Calculated properties

We ran GGA-PBEsol on Ge1 N4 Si2 Sn1 (I-4) and found that its electronic density of states near the Fermi level (within about 0.2 eV) is 0.128 states/eV per atom. We ran GGA-PBE on V<sub>3</sub>Cr<sub>3</sub>Ga<sub>2</sub> intermetallic (Pmm2) (strained +3.38% in shear between [001] and [010]) and found that its electronic density of states near the Fermi level (within about 0.2 eV) is 1.024 states/eV per atom, its E<sub>strain</sub> is 3.114 meV atom⁻¹ and its shear stress is 2.347 GPa.